DFT results

According to LAK ΔSCF on r²SCAN geometries, a Ga atom (neighbours O at 1.89, 1.95, 1.95, 1.99 and 2.02 Å; nearest metal Ga at 2.92 Å; 1.82 Å from the defect) at an O vacancy (charge +2; the missing O was bonded to 3 Ga; nearest metals Ga at 1.8 Å, Ga at 1.9 Å, Ga at 2.6 Å, Ga at 3.2 Å and Ga at 3.3 Å) in amorphous Ga-Zn oxide (Ga:Zn = 5:1) (remark: not checked against measurements; a learned potential made the glass; includes a lasting rearrangement of the glass; without the cell's charged background, about 0.2 eV higher per unit of positive charge) has a core-level Ga 2p binding-energy shift (relative to its element's mean in the defect-free film) of 0.39 eV.